PBEsol+D3(BJ) run on L10 CuAu finished: density of states within about 0.2 eV of the Fermi level = 0.305 states/eV per atom, mean Fermi velocity = 10.80 10⁵ m/s
DFT-PBEsol run on ordered Hf0.5Zr0.5N (R3m) finished: elastic Debye temperature = 427.6 K
DFT-HSE06 run on rhombohedral Al4C3 (R-3m), at 8 GPa finished: computed band gap = 2.18 eV [measured: Al4C3 (R-3m) at ambient pressure: band gap 3.0 eV (approximate value)]
DFT-r2SCAN run on CsCl-type AgLi (Pm-3m), (110) biaxial strain, ε∥ = +2%, ε⊥ = 0 finished: computed band gap = 0.00 eV
DFT-PBEsol run on AlZrC2 (R-3m) finished: bulk modulus = 205 GPa
DFT-PBEsol run on AlInScN3 (P3m1), +1% [0001] uniaxial strain finished: shear modulus (Hill average) = 124.1 GPa, Young's modulus (Hill average) = 310.4 GPa, elastic constant C11 = 402.4 GPa, elastic constant C12 = 132.2 GPa, elastic constant C13 = 89.78 GPa
vdW-DF-cx run on ordered Ge0.5Si0.5C (P-4m2), +1% [001] uniaxial strain finished: mean electron effective mass = 0.31 electron masses
LAK run on Li8SeO3 (Pm-3m) finished: mean electron effective mass = 0.61 electron masses